Simulation summary

[ωB97M-V/SMD//B3LYP-D4 with 12 explicit outer waters plus a DLPNO-CCSD(T) correction found without them] protolytic equilibrium [Au(C3H3O4)(H2O)] ⇌ [Au(C3H3O4)(OH)]⁻ + H⁺ in aqueous medium, ligand, in any protonation state: malonate (remark: the same calculation in ωB97M-V/SMD missed its lab check; the method's mean absolute error on like measurements is 1.9 log units): pKa (25 °C) = 5.2
[ωB97X-D3(BJ)] gas-phase abstraction Rh(EtCp)(chd) + H → Rh(cyclo[CH2CHCHCHCHCH])(EtCp) + H2, chd: 1,3-cyclohexadiene: first reactant's reacting C–H bond length = 1.11 Å, Mayer bond index for the C-H bond that reacts in the first reactant = 0.94, Rh partial charge in the first reactant (Hirshfeld scheme) = 0.33 e, partial charge on the reacting carbon atom of the first reactant (Hirshfeld) = -0.08 e
[rev-vdW-DF2//r²SCAN+rVV10] Ag(100) surface carrying 3.0 adsorbed fluorine atoms per nm², with no termination before adsorption, 1.33 nm² cell (remark: r2SCAN+rVV10 missed its lab check on level shifts): work function = 5.26 eV, ΔΦ relative to the unmodified surface = 0.74 eV
[r²SCAN ΔSCF on r²SCAN+rVV10 geometries] silanol-terminated SiO2 (α-cristobalite, (101) face) with 4.9 single ≡Si–OH sites per nm², C atom (in C8H19HfN2O2; bonded to 3 H and N; one of 2 alike) of the adsorbed product of the step O-Hf(NEtMe)3* + AcOH → O-Hf(NEtMe)2(OAc)* + HNEtMe (earlier: Hf(NEtMe)4 binds at O-H and loses NEtMe as HNEtMe), coverage 0.61 per nm² (remark: not checked against measurements; the product may have lower forms): C 1s CLS referenced to C bonded to 3 H and N in free Hf(NMeEt)4, average of 4 like atoms = -0.22 eV, initial state contribution to the C 1s XPS shift relative to C bonded to 3 H and N in Hf(NEtMe)4 vapour, mean of 4 such atoms = 0.14 eV, screening contribution to the C 1s CLS relative to gas-phase TEMAHf (C bonded to 3 H and N, averaged over 4 such atoms) = -0.36 eV